Calculated properties

DFT (r2SCAN) predicts that monoclinic Ru$_{2}$BiPb$_{3}$ (space group C2/m, #12) has a bulk modulus of 45 GPa.
r2SCAN+rVV10 gives a sheet of monoclinic MnCoNiSe$_{3}$ (space group P2$_{1}$/m, #11) (1 layer) (remark: doubtful) a cleavage energy of 0.4 J/m2.
hybrid DFT (HSE06) predicts that the (100) facet of orthorhombic AlB$_{2}$PAs$_{2}$ (space group Imm2, #44) (5.3 Å film) has an ionization potential of 5.7 eV.
DFT-LDA gives aluminum-site iridium (IrAl) in chalcopyrite silver thioaluminate (1 in 8) (remark: doubtful: it includes the strain energy of another functional's geometry) a substitution energy of 4.6 eV.
hybrid DFT (HSE06) predicts that orthorhombic Zr$_{8}$Zn$_{7}$Cu (space group Cmmm, #65) (middle pair) (remark: doubtful: it includes the strain energy of another functional's geometry) has an interaction energy of the pair (negative for attraction) of 0.085 eV.
DFT (r2SCAN) gives orthorhombic Zr$_{2}$Ir$_{3}$PtSi$_{4}$ (space group C222, #21) a density of states within about 0.4 eV of the Fermi level of 0.357 states/eV per atom.
DFT (r2SCAN) predicts that a neutral selenium vacancy (VSe) (4-fold site) in tetragonal Np$_{2}$Se$_{5}$ (space group P4$_{2}$/nmc, #137) (28-atom cell) (remark: doubtful) has a net spin moment of the cell of 28 μB.
TM gives Cr substituting for Mn in TaMn4Rh (space group F-43m) (1 in 16) (remark: doubtful: it includes the strain energy of another functional's geometry) a substitution energy of 0.1 eV.
DFT-LDA gives orthorhombic Ga$_{5}$AlP$_{6}$ (space group Pmm2, #25) a theoretical widest gap near the Fermi level of 1.482 eV and a theoretical gap between filled and empty levels of 1.482 eV.
DFT (r2SCAN) gives tetragonal Ba$_{4}$CaZn (space group P4/mmm, #123) a volume of 51 Å³/atom.
PET-MAD-S 1.6 (machine-learned potential) predicts that a neutral carbon vacancy (VC) (next to 5 Ta and 1 Zr) in tetragonal ZrTa$_{3}$C$_{4}$ (space group I4/mmm, #139) (40-atom cell, from the pure elements) has a formation energy of 0.9 eV.
DFT (r2SCAN) gives a neutral aluminum vacancy (VAl) (3-fold site) in rhombohedral Sr$_{5}$InAl$_{8}$ (space group R-3m, #166) (28-atom cell) a density of states within about 0.4 eV of the Fermi level of 0.450 states/eV per atom.